{"compound": "CoIr", "space_group": "P-6m2", "system": "no spin", "method": "r2SCAN meta-GGA", "volume [Å³/atom]": 12.3}
{"compound": "Cu2HgSnTe4", "space_group": "I-42m", "method": "r²SCAN+rVV10", "E_f [eV/atom]": -0.17}
{"compound": "β-Mo2HfO8", "space_group": "C2/c", "method": "r²SCAN+rVV10", "conduction-band density of states effective mass [m0]": 2.15, "hole DOS mass [m0]": 5.32, "minimum CB to CB+1 separation ΔE_min around the CBM [eV]": 0.11, "m*e along the lightest axis [m0]": 1.33, "electron effective mass in the heaviest direction [m0]": 3.26, "magnitude of the exchange splitting of the conduction band edge [eV]": 0.00}
{"compound": "monoclinic V3KO7", "space_group": "C2/m", "method": "r2SCAN meta-GGA", "remark": "the magnetic order is undecided", "largest atom-resolved magnetic moment [μ_B]": 0.65, "spontaneous magnetization [T]": 0.16, "min(E_non-FM) − EFM [meV per magnetic atom]": 0.0}
{"compound": "luzonite Ga3AlAs4", "space_group": "P-43m", "method": "the study of doping limits (r²SCAN+rVV10, against HSE06's band edges)", "depth of the n-type pinning level below the bottom of the conduction band [eV]": -0.12, "p-type Fermi-level pinning energy above the valence-band maximum [eV]": -0.61, "lesser of the p-type doping limit above EV and the n-type doping limit below EC [eV]": -0.61}
{"compound": "(121)-oriented tetragonal ordered Mg0.125Cd0.875BeGe2P4 surface", "space_group": "I-4", "method": "r2SCAN meta-GGA", "surface formation energy [J/m²]": 0.83}
{"compound": "orthorhombic MoCr7Ho8O32", "space_group": "I222", "method": "r2SCAN meta-GGA", "incompressibility [GPa]": 142}
{"compound": "MgBe7Cd8Sn16P32", "space_group": "P-4", "system": "(113) surface", "method": "r2SCAN meta-GGA", "remark": "may be polar", "surface formation energy [J/m²]": 0.88}
{"compound": "Pt11GaGe24", "space_group": "P2/m", "method": "r2SCAN meta-GGA", "magnetic moment [μ_B/atom]": 0.00}
{"compound": "CuAu-ordered Ga0.5Al0.5As", "method": "r²SCAN+rVV10", "mass density [g/cc]": 4.52, "formation energy with respect to competing phases [meV per atom]": 4, "cohesive energy (E_coh) [eV/atom]": 3.74}
{"compound": "TlGe3SbTe5", "space_group": "R3m", "system": "(11-20) surface", "method": "r²SCAN+rVV10", "remark": "a learned potential puts a cut that couldn't be used 0.15 J/m² lower", "semi-local DFT electron affinity (EA) [eV]": 4.14, "semilocal IP [eV]": 4.58}
{"compound": "rhombohedral Ni2Te4I", "space_group": "R-3m", "method": "r²SCAN+rVV10", "incompressibility [GPa]": 53}